Q: What does DFT-PBE give for K$_{2}$(NH$_{3}$)H$_{2}$ [P-1]?
A: The mass per unit volume is 1.26 g cm⁻³ and the cohesive energy E$_{c}$ is 2.55 eV per atom.

Q: What does r²SCAN+rVV10 give for BiOI [I4/mmm]?
A: The mass per unit volume is 7.17 g cm⁻³, the signed distance to the hull of all other phases (positive above) is 22 meV/atom and the cohesive energy E$_{c}$ is 3.36 eV per atom.
Measurements on BiOI (P4/nmm) find a density of 7.92 g/cm³.

Q: What does r²SCAN+D4 give for As$_{2}$O$_{3}$ [Fdd2]?
A: The mass per unit volume is 3.98 g cm⁻³ and the signed distance to the hull of all other phases (positive above) is 49 meV/atom.
When As2O3 (arsenolite, Fd-3m) is measured, the density is 3.87 g/cm³ (298 K, X-ray density).

Q: What does DFT-r2SCAN give for the tungsten oxide WO$_{3}$ [P2$_{1}$/c]?
A: The mass per unit volume is 7.25 g cm⁻³, the signed distance to the hull of all other phases (positive above) is -49 meV/atom and the cohesive energy E$_{c}$ is 6.44 eV per atom.
In experiments on WO3 (triclinic, P-1), the density is 7.16 g/cm³ and the cohesive energy is 6.3084 eV per atom (0 K).

Task: estimate the DFT-r2SCAN result for the lanthanum oxide La$_{3}$O$_{4}$ [P-3m1].
Answer: mass per unit volume 6.19 g cm⁻³, signed distance to the hull of all other phases (positive above) 22 meV/atom and cohesive energy E$_{c}$ 6.79 eV per atom

Q: What does r²SCAN+rVV10 give for the thallium bismuth telluride TlBiTe$_{2}$ [R-3m]?
A: The mass per unit volume is 8.00 g cm⁻³, the signed distance to the hull of all other phases (positive above) is -36 meV/atom and the cohesive energy E$_{c}$ is 2.82 eV per atom.
In experiments on it, the density is 8.06 g/cm³ (rhombohedral, experimental density).

Q: What does DFT-PBEsol give for LiPd2H2 [P-3m1]?
A: The mass per unit volume is 7.75 g cm⁻³ and the electronic DOS g(E$_{F}$) is 0.21 per eV per atom.

Q: What does r²SCAN+U give for CoPO$_{4}$ [Cmcm]?
A: The mass per unit volume is 4.01 g cm⁻³ and the signed distance to the hull of all other phases (positive above) is 7 meV/atom.

Q: What does DFT-r2SCAN give for K2Be5H12 [P-4]?
A: The mass per unit volume is 1.02 g cm⁻³, the signed distance to the hull of all other phases (positive above) is 45 meV/atom and the cohesive energy E$_{c}$ is 2.72 eV per atom.

Task: estimate the DFT-r2SCAN result for Na2GeTeO6 [P21/c].
Answer: mass per unit volume 5.50 g cm⁻³, signed distance to the hull of all other phases (positive above) 112 meV/atom and cohesive energy E$_{c}$ 4.11 eV per atom

Q: What does DFT-r2SCAN give for the sodium gadolinium silver oxide NaGdAg$_{6}$O$_{8}$ [Pm-3]?
A: The mass per unit volume is 7.37 g cm⁻³, the signed distance to the hull of all other phases (positive above) is 18 meV/atom, the cohesive energy E$_{c}$ is 3.70 eV per atom and the electronic DOS g(E$_{F}$) is 0.38 per eV per atom.

Q: What does DFT-PBE give for CsKIBr [P3m1]?
A: The mass per unit volume is 2.54 g cm⁻³, the signed distance to the hull of all other phases (positive above) is 76 meV/atom and the cohesive energy E$_{c}$ is 2.66 eV per atom.

Q: What does vdW-DF3-opt2 give for LuHCl [R-3m]?
A: The mass per unit volume is 6.96 g cm⁻³, the signed distance to the hull of all other phases (positive above) is -50 meV/atom and the electronic DOS g(E$_{F}$) is 0.16 per eV per atom.

Q: What does DFT-r2SCAN give for the gallium chromium fluoride GaCrF$_{6}$ [R-3]?
A: The mass per unit volume is 4.22 g cm⁻³, the signed distance to the hull of all other phases (positive above) is 2 meV/atom and the cohesive energy E$_{c}$ is 4.45 eV per atom.

Q: What does DFT-r2SCAN give for the cobalt zirconium nitride CoZrN [P4/nmm]?
A: The mass per unit volume is 7.52 g cm⁻³, the cohesive energy E$_{c}$ is 6.30 eV per atom and the electronic DOS g(E$_{F}$) is 0.34 per eV per atom.

Task: estimate the DFT-r2SCAN result for Zr3Nb2BeGe3 [P63/mcm].
Answer: mass per unit volume 7.38 g cm⁻³, signed distance to the hull of all other phases (positive above) 46 meV/atom, cohesive energy E$_{c}$ 5.75 eV per atom and electronic DOS g(E$_{F}$) 0.40 per eV per atom